Simulation summary

compound & symmetry & functional & remark & magnetic moment [μB/atom] \\
\hline
Dy2NH2 & #164 & r2SCAN+rVV10 & 4f moments left out & 0.00 \\
CsAg7Bi8F32 & #71 & r2SCAN0 & - & 0.00 \\
RbBaZrNbO6 & #216 & DFT (r2SCAN) & - & 0.00 \\
Ca2GaAlO5 & #46 & hybrid DFT (HSE06) & - & 0.00 \\
AgCu6O8 & Pmn21 & DFT (r2SCAN) & the magnetic order is undecided & 0.00 \\
ThAu2InAl & #62 & DFT (r2SCAN) & - & 0.00 \\
PbTi7Sn8F48 & Fm-3m & DFT (r2SCAN) & - & 0.00 \\
HfPo2 & Immm & r2SCAN+D4 & - & 0.00 \\
Ba2Zn & #139 & DFT (PBEsol) & - & 0.00 \\
TiVRe10N6 & #187 & DFT (r2SCAN) & - & 0.00 \\
Sn3O4F4 & #115 & r2SCAN+rVV10 & - & 0.00 \\
Ta16W16O87Te & #160 & r2SCAN+rVV10 & - & 0.00 \\